First-principles data

Crystal & Space group & System & Method & Surface energy [J/m2] \\
\hline
intermetallic Ca$_{3}$Hg$_{2}$ & P4/mbm & (221) surface & DFT-r2SCAN & 0.68 \\